DFT results

According to r²SCAN, orthorhombic Ag3Cu2Sc (Imm2) has a density of electronic states g(E) within roughly 0.4 eV on either side of the Fermi level of 0.515 states/eV per atom.
According to GGA-PBEsol, tetragonal ordered NbW0.8Mo0.2 (P4/mmm) has a calculated electronic band gap of 0.00 eV.
According to optB88-vdW, an antimony-for-tin substitution (SbSn) in orthorhombic SnPbTe2 (Amm2) (substitution level 1/6) (remark: doubtful) has a substitution energy of 0.80 eV.
At the DFT-LDA level, the tetragonal PdPt2Ti2 (100) surface (P4/mbm) (slab thickness = 7.3 Å) shows a calculated electronic band gap of 0.00 eV.
At the DFT-LDA level, the tetragonal CuNi2Co (110) surface (P4/mmm) (slab thickness = 5.2 Å) (remark: doubtful: it includes the strain energy of another functional's geometry) shows a surface energy per unit area of 3.19 J/m^2.
At the WC level, the tetragonal Cu4AgCo (110) surface (P4mm) (slab thickness = 3.7 Å) (remark: doubtful) shows a spin polarisation in the vicinity of the Fermi level of -47.00 %.
According to rev-vdW-DF2, monoclinic Pt2Zr2Te3Se5 (Pm) has an E_form of -0.79 eV/atom.
According to HSE, monoclinic Ta2PtTe3Se3 (Cm) has a density of electronic states g(E) within roughly 0.4 eV on either side of the Fermi level of 0.160 states/eV per atom.
According to r²SCAN, a neutral Al-on-Ti antisite in HfTiAl2 (P4/mmm) (32-atom cell, from the pure elements) has a defect formation energy of -0.02 eV.
According to DFT-LDA, the rhombohedral SnAg3Mg4 (11-20) surface (R-3m) (slab thickness = 11.8 Å) has a vacuum work function of 3.87 eV.
According to r²SCAN, the neutral bismuth vacancy (VBi) in hexagonal Bi3Ca5O12 (P-62m) (40-atom supercell, referenced to the pure elements) (remark: doubtful: the cell, or its vacuum, may be too small for this result) has a defect formation energy of 6.90 eV.
According to B3LYP, a calcium-for-molybdenum substitution (CaMo) in monoclinic MoBaO4 (C2/c) (substitution level 1/4) has a calculated E_LUMO − E_HOMO of 2.919 eV, a total spin moment ms of the cell of 4 μ_B and a max. atomic spin moment ms of 0.740 μ_B.
At the v2-sregTM level, tetragonal CuAgAuPd (P4mm) shows a calculated electronic band gap of 0.00 eV.
At the r²SCAN level, the neutral tellurium vacancy (VTe) (site 1 of 3) in a sheet of ordered Sb2Se1.5Te1.5 (simulation box of 20 atoms) (remark: doubtful) shows a valence band maximum below the vacuum level of 5.14 eV.
At the r²SCAN level, orthorhombic Co7Ti2 (Fmmm) (remark: doubtful) shows a mean atomic volume of 12.0 Å3/atom.
At the r2SCAN+SOC level, a hafnium-for-scandium substitution (HfSc) in rhombohedral Al3ZnSc2 (R-3m) (substitution level 1/8) (remark: doubtful: it includes the strain energy of another functional's geometry) shows a substitution energy of 0.22 eV.
According to r²SCAN, a bromine-for-sulfur substitution (BrS) in monoclinic SnHgAg2S2Se2 (C2) (substitution level 1/8) has a unit cell dimension a of 13.61 angstrom, a b lattice parameter of 5.910 angstrom, a lattice constant c of 5.932 angstrom, an avg. dopant–NN distance (4 neighbors) of 2.915 angstrom and a change in cell volume per atom of 2.030 %.
According to SevenNet-0 (machine-learned potential), tetragonal SnNiHf4 (P4/mcc) has a bulk modulus K of 108 GPa.
At the HSEsol level, the trigonal AlIrBaO6 (11-20) surface (P312) (slab thickness = 7.6 Å) shows a calculated electronic band gap of 1.03 eV.
At the PBEsol+D3(BJ) level, a neutral mercury antisite on the cadmium site (HgCd) (next to 2 S and 2 Te) in orthorhombic Hg2Cd2STe3 (Pmm2) (32-atom supercell, referenced to the pure elements) (remark: doubtful: it includes the strain energy of another functional's geometry) shows a defect formation energy of 0.61 eV.
According to DFT-LDA, the tetragonal Sn5AuP4 (100) surface (I4/mmm) (slab thickness = 5.9 Å) (remark: doubtful: it includes the strain energy of another functional's geometry) has a surface energy per unit area of 0.88 J/m^2.
At the GGA-PBEsol level, a sulfur-for-tellurium substitution (STe) (site 2 of 2) in orthorhombic La4GeTe3 (Cmmm) (substitution level 1/12) shows a density of electronic states g(E) within roughly 0.4 eV on either side of the Fermi level of 0.458 states/eV per atom.
At the GGA-PBEsol level, the monoclinic Bi2In2Au3 (001) surface (C2/m) (slab thickness = 5.7 Å) shows a vacuum work function of 4.02 eV.
At the r²SCAN level, tetragonal Pt2Rh (I41/amd) shows a mean atomic volume of 14.8 Å3/atom.
According to SevenNet-0 (machine-learned potential), MgCd2Zn3O6 (P31m) has a mean atomic volume of 13.8 Å3/atom.
At the GGA-PBEsol level, a manganese-for-nickel substitution (MnNi) (next to 8 Fe and 4 Ni) in tetragonal Ni3PtFe3 (I4mm) (substitution level 1/15) (remark: doubtful) shows a unit cell dimension a of 2.550 angstrom, a lattice constant c of 24.85 angstrom, an avg. dopant–NN distance (12 neighbors) of 2.508 angstrom and a change in cell volume per atom of -0.197 %.
At the GGA-PBEsol level, the orthorhombic Ga2PtCa (010) surface (Cmcm) (slab thickness = 10.1 Å) shows a vacuum work function of 2.84 eV.
At the HSE level, a 2D form of rhombohedral ZrTl2Br6 (R-3) (2 ML) shows a valence band maximum below the vacuum level of 7.35 eV.
At the HSE level, monoclinic Ag2RbCsS6 (C2) shows an average electron effective mass of 0.55 m_e.
At the r2SCAN+D3(BJ) level, the neutral chlorine vacancy (VCl) (site 1 of 3) in monoclinic TiCl3 (C2/c) (32-atom supercell, Ti-rich conditions) shows a defect formation energy of 0.68 eV.
At the DFT-LDA level, the neutral bismuth vacancy (VBi) (site 1 of 2) in rhombohedral Bi2RuLiO6 (R3) (simulation box of 30 atoms) (remark: not the ground state) shows a total spin moment ms of the cell of 0.002 μ_B and a max. atomic spin moment ms of 0.001 μ_B.
At the TM level, the trigonal Zr2HfC3 (10-10) surface (P-3m1) (slab thickness = 11.4 Å) shows a vacuum work function of 3.60 eV.